Calculated properties

Q: What does r²SCAN+DMFT at 600 K, paramagnetic give for Ag2 Cu3 O6 (P-1) (double counting: following, bands: r2scan, kelvin: 600)?
A: The DMFT Sommerfeld coefficient per mole of formula units is 15.0 mJ/(mol K²) and the largest instantaneous local magnetic moment along one axis from DMFT is 0.85 μB.

Q: What does PBEsol+DMFT at 600 K with a fixed double counting, paramagnetic give for Co2NiCu5 (R-3m) (double counting: fixed, bands: pbesol, kelvin: 600)?
A: The DMFT Sommerfeld coefficient per mole of formula units is 79.8 mJ/(mol K²) and the largest long-lived local moment of the paramagnet along a single axis from dynamical mean-field theory is 0.98 μB.